Calculated properties

* cubic SrTiO3 (100) on scheelite-type SrZnF4 (001): r²SCAN+rVV10 with HSE06 band edges valence band offset ΔEv (positive if lower in the substrate) 2.59 eV, conduction band offset ΔEc (positive if lower in the substrate) -1.73 eV
* tetragonal ZnSnP2 (100) on tetragonal InGaP2 (001) [zincblende (100)], fit 2: r²SCAN+rVV10 with HSE06 band edges (remark: not checked against measurements) valence band offset ΔEv (positive if lower in the substrate) 0.06 eV, conduction band offset ΔEc (positive if lower in the substrate) -0.01 eV
* cubic CdTe (111)B on orthorhombic SrCaSn (100): r²SCAN+rVV10 with HSE06 band edges valence band offset ΔEv (positive if lower in the substrate) -1.45 eV, conduction band offset ΔEc (positive if lower in the substrate) -0.78 eV
* tetragonal CdSiAs2 (110) on tetragonal AgAlS2 (110): r²SCAN+rVV10 with dielectric-dependent hybrid r²SCAN band edges (remark: this method missed its lab check) valence band offset ΔEv (positive if lower in the substrate) 1.36 eV, conduction band offset ΔEc (positive if lower in the substrate) -0.90 eV
* tetragonal BaTe2 (101) on M'-GdTaO4 (001): r²SCAN+rVV10 with HSE06 band edges (remark: 4f levels left out) valence band offset ΔEv (positive if lower in the substrate) 3.81 eV, conduction band offset ΔEc (positive if lower in the substrate) -0.72 eV
* chalcopyrite AgAlTe2 (101) on tetragonal AgInSe2 (101), fit 2: r²SCAN+rVV10 with HSE06 band edges (remark: not checked against measurements) valence band offset ΔEv (positive if lower in the substrate) 0.38 eV, conduction band offset ΔEc (positive if lower in the substrate) 1.46 eV
* anti-Ruddlesden–Popper Ca4Bi2O (001) on cubic AlAs (110): r²SCAN+rVV10 with HSE06 band edges valence band offset ΔEv (positive if lower in the substrate) 1.44 eV, conduction band offset ΔEc (positive if lower in the substrate) 0.38 eV
* cubic SrTiO3 (110) on rhombohedral RbIO3 (11-20): r²SCAN+rVV10 with HSE06 band edges valence band offset ΔEv (positive if lower in the substrate) -0.06 eV, conduction band offset ΔEc (positive if lower in the substrate) -0.31 eV
* trigonal CaMg2As2 (0001) on hexagonal MoSe2 (0001): r²SCAN+rVV10 with HSE06 band edges valence band offset ΔEv (positive if lower in the substrate) 0.99 eV, conduction band offset ΔEc (positive if lower in the substrate) 1.43 eV
* orthorhombic ZnSb (100) on monoclinic Bi2O3 (10-1): r²SCAN+rVV10 with HSE06 band edges valence band offset ΔEv (positive if lower in the substrate) 1.74 eV
* monoclinic Y2GeO5 (20-1) on 2H-AgAlO2 (11-20): r²SCAN+rVV10 with HSE06 band edges valence band offset ΔEv (positive if lower in the substrate) -1.56 eV, conduction band offset ΔEc (positive if lower in the substrate) 1.42 eV
* P63/mmc CuAlO2(10-10) on F-43m ZnSe(100): r²SCAN+rVV10 with HSE06 band edges valence band offset ΔEv (positive if lower in the substrate) -1.29 eV, conduction band offset ΔEc (positive if lower in the substrate) -0.13 eV
* P-4m2 Si3Ge(112) [diamond structure (110)] on Pnma PrScO3(100): r²SCAN+rVV10 with HSE06 band edges (remark: 4f levels left out) valence band offset ΔEv (positive if lower in the substrate) 3.73 eV, conduction band offset ΔEc (positive if lower in the substrate) -1.51 eV
* tetragonal ZrO2 (001) on orthorhombic Au2O3 (110): r²SCAN+rVV10 with HSE06 band edges valence band offset ΔEv (positive if lower in the substrate) -1.28 eV, conduction band offset ΔEc (positive if lower in the substrate) 1.92 eV
* F-43m BeTe(110) on I-42d CdSiAs2(110): r²SCAN+rVV10 with dielectric-dependent hybrid r²SCAN band edges (remark: not checked against measurements) valence band offset ΔEv (positive if lower in the substrate) -0.22 eV, conduction band offset ΔEc (positive if lower in the substrate) 0.96 eV
* zircon-type ZrSiO4 (100) on cubic BeS (111)B: r²SCAN+rVV10 with HSE06 band edges valence band offset ΔEv (positive if lower in the substrate) -3.72 eV, conduction band offset ΔEc (positive if lower in the substrate) -1.31 eV
* monoclinic ZnV2O6 (001) on trigonal SiO2 (01-11): r²SCAN+rVV10 with HSE06 band edges valence band offset ΔEv (positive if lower in the substrate) 1.09 eV, conduction band offset ΔEc (positive if lower in the substrate) -3.19 eV
* cubic ZnAl2O4 (100) on monoclinic NdSe2 (100): r²SCAN+rVV10 with HSE06 band edges (remark: 4f levels left out) valence band offset ΔEv (positive if lower in the substrate) -2.88 eV, conduction band offset ΔEc (positive if lower in the substrate) 2.72 eV
* F-43m AlP(110) on F-43m CuCl(110): r²SCAN+rVV10 with HSE06 band edges (remark: this method missed its lab check) valence band offset ΔEv (positive if lower in the substrate) 0.18 eV, conduction band offset ΔEc (positive if lower in the substrate) 0.08 eV
* tetragonal HfO2 (101) on chalcopyrite ZnSnSb2 (101): r²SCAN+rVV10 with HSE06 band edges valence band offset ΔEv (positive if lower in the substrate) -4.27 eV, conduction band offset ΔEc (positive if lower in the substrate) 1.67 eV
* hexagonal MoSe2 (0001) on monoclinic As2Se3 (010): r²SCAN+rVV10 with HSE06 band edges valence band offset ΔEv (positive if lower in the substrate) 0.27 eV, conduction band offset ΔEc (positive if lower in the substrate) -0.29 eV
* antifluorite Na2O (110) on monoclinic Sr2B2O5 (001): r²SCAN+rVV10 with HSE06 band edges valence band offset ΔEv (positive if lower in the substrate) 1.15 eV, conduction band offset ΔEc (positive if lower in the substrate) -1.42 eV
* chalcopyrite MgGeP2 (110) on tetragonal SnO2 (110): r²SCAN+rVV10 with HSE06 band edges valence band offset ΔEv (positive if lower in the substrate) 2.23 eV, conduction band offset ΔEc (positive if lower in the substrate) 1.46 eV
* cubic BaS (100) on monoclinic Te2O5 (001): r²SCAN+rVV10 with HSE06 band edges valence band offset ΔEv (positive if lower in the substrate) 2.04 eV, conduction band offset ΔEc (positive if lower in the substrate) 1.77 eV